First-principles data

[HSE] Ba2RuH6 [Fm-3m]: computed least direct gap = 3.43 eV
[HSE] Cs2HgF4 [I4/mmm]: computed least direct gap = 5.27 eV
[HSE] Ge1 K2 Lu2 Se5 [R3m]: computed least direct gap = 2.73 eV
[HSE] Ag3 K1 S2 [P-3m1]: computed least direct gap = 2.99 eV
[r2SCAN+rVV10] Br1 Eu2 I3 [P21/m]: computed least direct gap = 0.89 eV
[GGA-PBE] Pb2P2O7 [C2/m]: computed least direct gap = 3.21 eV
[HSE] K2TlLu3O6 [C2/m]: computed least direct gap = 4.16 eV, computed band gap with spin-orbit coupling = 3.62 eV, density = 7.95 g/cm³, energy above competing phases = 45 meV/atom
[HSEsol] Br6 Pd1 Se2 [C2/m]: computed least direct gap = 2.04 eV, density = 3.90 g/cm³, energy above competing phases = 71 meV/atom
[HSE] As1 B2 K1 O6 [Cc]: computed least direct gap = 4.89 eV, density = 3.52 g/cm³
[GGA-PBE] mercurous sulfate [P2/c]: computed least direct gap = 2.70 eV
[HSE] hafnium oxysulfide [P3m1]: computed least direct gap = 3.64 eV
[HSE] magnesium hexafluorosilicate [P312]: computed least direct gap = 10.54 eV